Crystal	Space group	System	Functional	Remark	Result	experiment
CdNaCl3	No. 221	-	GW (G0W0@LDA)	-	calculated band-gap energy 3.94 eV	-
chalcostibite CuSbS2	-	+3.6% uniaxial deformation along [100]	DFT-HSE06	-	first-shell S bond distance (max.) 2.434 Å; average strain perpendicular to the loading direction -0.618 %	-
RhTiLiGe	No. 216	-	DFT-PBEsol	doubtful: two programs disagree under PBEsol	harmonic mean of the directional hole effective masses 1.057 m0	-
Ga2Cr2YC	No. 123	-	rMS-RPBEl	-	total magnetic moment per atom 0.51 μB per atom	-
PtTiNbSe6	No. 156	-	r²SCAN+D3(BJ)	-	mass density 6.783 g cm⁻³; nearest-neighbor distance averaged over all atoms 2.553 Å; a 3.585 Å; lattice parameter c 17.81 Å; mean distance between the niobium site and the 6 closest atoms 2.617 Å	-
NiPtLa2B2N2	No. 115	-	DFT-PBEsol	-	resistivity ρ at 300 K 27.3 micro-ohm cm	-
FeAs2O	No. 26	-1.2% uniaxial deformation along [100]	PBEsol+DMFT	-	calculated band-gap energy 0.81 eV	-
GaAuMg2Se4	No. 121	at 4 GPa	PET-OMat-S+D3(BJ) (machine-learned potential)	-	lowest ω_opt(Γ) (< 0 if imaginary) -25.72 cm-1	-
HgLi2Br4	No. 121	-	DFT (LDA)	-	ε∞ (isotropic average) 3.604; polarization-averaged long-wavelength refractive index 1.898; birefringence (ne − no) 0.026	-
rock-salt GaN	No. 225	-	MN12-SX	-	calculated band-gap energy 2.08 eV	GaN (2H, P63mc): band gap 3.39 eV (direct)
Ga3Al3P4Bi2	No. 25	-	DFT-r2SCAN	-	harmonic mean of the directional hole effective masses 0.199 m0	-
Ta2SrSO5	No. 8	-	MACE-MPA-0 (machine-learned potential)	-	E_form -2.82 eV/atom	-